Simulation summary

crystal  space group  case  theory  result
SrCaSn  P63/mmc  119Sn Mössbauer spectrum  r²SCAN  isomer shift against CaSnO3 or SnO2 (Sn) 1.80 mm/s; quadrupole splitting (Sn) -0.67 mm/s; field gradient Vzz (Sn) 8.07 ×10²¹ V/m²; field gradient's asymmetry (Sn) 0.00
SrInSn  P-6m2  119Sn Mössbauer spectrum  r²SCAN  isomer shift against CaSnO3 or SnO2 (Sn) 1.90 mm/s; quadrupole splitting (Sn) 1.00 mm/s; field gradient Vzz (Sn) -12.1 ×10²¹ V/m²; field gradient's asymmetry (Sn) 0.00
Mg2SnSiP4  I-4  119Sn Mössbauer spectrum  r²SCAN  isomer shift against CaSnO3 or SnO2 (Sn) 1.60 mm/s; quadrupole splitting (Sn) 0.04 mm/s; field gradient Vzz (Sn) -0.52 ×10²¹ V/m²; field gradient's asymmetry (Sn) 0.00
Pd₃Sn₂S₂  I2₁3  119Sn Mössbauer spectrum  r²SCAN  isomer shift against CaSnO3 or SnO2 (Sn) 2.78 mm/s; quadrupole splitting (Sn) -1.46 mm/s; field gradient Vzz (Sn) 17.6 ×10²¹ V/m²; field gradient's asymmetry (Sn) 0.00
Ag₉Zn₂Sn  P4/mmm  119Sn Mössbauer spectrum  r²SCAN  isomer shift against CaSnO3 or SnO2 (Sn) 2.05 mm/s; quadrupole splitting (Sn) -0.10 mm/s; field gradient Vzz (Sn) 1.19 ×10²¹ V/m²; field gradient's asymmetry (Sn) 0.00
BiIn₄SnS₈  R3m  119Sn Mössbauer spectrum  r2SCAN+rVV10  isomer shift against CaSnO3 or SnO2 (Sn) 3.71 mm/s; quadrupole splitting (Sn) 0.29 mm/s; field gradient Vzz (Sn) -3.49 ×10²¹ V/m²; field gradient's asymmetry (Sn) 0.00
Ti₃Sn  Pm-3m  119Sn Mössbauer spectrum  r²SCAN  isomer shift against CaSnO3 or SnO2 (Sn) 1.47 mm/s; quadrupole splitting (Sn) 0.00 mm/s
CaAg2Au4Sn  R-3m  119Sn Mössbauer spectrum  r²SCAN  isomer shift against CaSnO3 or SnO2 (Sn) 2.30 mm/s; quadrupole splitting (Sn) 0.31 mm/s; field gradient Vzz (Sn) -3.76 ×10²¹ V/m²; field gradient's asymmetry (Sn) 0.00
Sr2Zn2Sn  C2/m  119Sn Mössbauer spectrum  r²SCAN  isomer shift against CaSnO3 or SnO2 (Sn) 1.88 mm/s; quadrupole splitting (Sn) 0.11 mm/s; field gradient Vzz (Sn) -1.17 ×10²¹ V/m²; field gradient's asymmetry (Sn) 0.80
Sc4InSnN  Cmcm  119Sn Mössbauer spectrum  r²SCAN  isomer shift against CaSnO3 or SnO2 (Sn) 1.77 mm/s; quadrupole splitting (Sn) 0.33 mm/s; field gradient Vzz (Sn) -4.00 ×10²¹ V/m²; field gradient's asymmetry (Sn) 0.02
Ba₂Au₆SnSi  R-3m  119Sn Mössbauer spectrum  r²SCAN  isomer shift against CaSnO3 or SnO2 (Sn) 1.62 mm/s; quadrupole splitting (Sn) -0.18 mm/s; field gradient Vzz (Sn) 2.22 ×10²¹ V/m²; field gradient's asymmetry (Sn) 0.00
Pt4Sn12Bi  Im-3  119Sn Mössbauer spectrum  r²SCAN  isomer shift against CaSnO3 or SnO2 (Sn) 2.33 mm/s; quadrupole splitting (Sn) -1.38 mm/s; field gradient Vzz (Sn) 14.6 ×10²¹ V/m²; field gradient's asymmetry (Sn) 0.95